Simulation summary

Q: What does RPA, on RPBE's structures give for a (311)-oriented MgCu4Sn-type YMgNi4 surface?
A: The RPA adsorption energy of CO is -2.06 eV.